First-principles data

Ca4Au3Ga (Pmm2, #25) / DFT (r2SCAN) / absorption of a small sphere in water (400 to 700 nm) 36 μm²/μm³ / absorption of a small sphere in water (700 to 1350 nm) 6.2 μm²/μm³
Ir2TaAl (P4/mmm) / DFT (r2SCAN) / absorption of a small sphere in water (400 to 700 nm) 9.9 μm²/μm³ / absorption of a small sphere in water (700 to 1350 nm) 9.5 μm²/μm³
La2IrPd (P2_1/m, #11) / DFT (r2SCAN) / absorption of a small sphere in water (400 to 700 nm) 13 μm²/μm³ / absorption of a small sphere in water (700 to 1350 nm) 6.1 μm²/μm³
La3PdAg3 (Imm2, #44) / DFT (r2SCAN) / absorption of a small sphere in water (400 to 700 nm) 26 μm²/μm³ / absorption of a small sphere in water (700 to 1350 nm) 6.1 μm²/μm³
ScCo2Si2 (I4/mmm) / DFT (r2SCAN) / absorption of a small sphere in water (400 to 700 nm) 17 μm²/μm³ / absorption of a small sphere in water (700 to 1350 nm) 6.3 μm²/μm³
ScAg7Zn5 (Imm2, #44) / DFT (r2SCAN) / absorption of a small sphere in water (400 to 700 nm) 20 μm²/μm³ / absorption of a small sphere in water (700 to 1350 nm) 2.9 μm²/μm³
Sc3RuAl3Ge2 (P-62m, #189) / DFT (r2SCAN) / absorption of a small sphere in water (400 to 700 nm) 9.3 μm²/μm³ / absorption of a small sphere in water (700 to 1350 nm) 3.8 μm²/μm³
Er6Cu16Al7 (Fm-3m, #225) / DFT (r2SCAN) / absorption of a small sphere in water (400 to 700 nm) 22 μm²/μm³ / absorption of a small sphere in water (700 to 1350 nm) 4.0 μm²/μm³
Y6RhGa2 (P-62m) / DFT (r2SCAN) / absorption of a small sphere in water (400 to 700 nm) 17 μm²/μm³ / absorption of a small sphere in water (700 to 1350 nm) 6.5 μm²/μm³
WRu3 (I4/mmm, #139) / DFT (r2SCAN) / absorption of a small sphere in water (400 to 700 nm) 7.8 μm²/μm³ / absorption of a small sphere in water (700 to 1350 nm) 2.5 μm²/μm³
Y2PtZn5 (Cmcm, #63) / DFT (r2SCAN) / absorption of a small sphere in water (400 to 700 nm) 25 μm²/μm³ / absorption of a small sphere in water (700 to 1350 nm) 3.1 μm²/μm³
Ni2RhCu (P4/mmm, #123) / DFT (r2SCAN) / absorption of a small sphere in water (400 to 700 nm) 13 μm²/μm³ / absorption of a small sphere in water (700 to 1350 nm) 2.6 μm²/μm³
Yb2Tl (Pnma, #62) / DFT (r2SCAN) / absorption of a small sphere in water (400 to 700 nm) 20 μm²/μm³ / absorption of a small sphere in water (700 to 1350 nm) 5.6 μm²/μm³
Ru4RhGa5 (P4/mmm, #123) / DFT (r2SCAN) / absorption of a small sphere in water (400 to 700 nm) 18 μm²/μm³ / absorption of a small sphere in water (700 to 1350 nm) 9.6 μm²/μm³
PdBiAs2 (C2/m) / DFT (r2SCAN) / absorption of a small sphere in water (400 to 700 nm) 13 μm²/μm³ / absorption of a small sphere in water (700 to 1350 nm) 6.0 μm²/μm³
TaVP4 (Cm) / DFT (r2SCAN) / absorption of a small sphere in water (400 to 700 nm) 7.0 μm²/μm³ / absorption of a small sphere in water (700 to 1350 nm) 2.7 μm²/μm³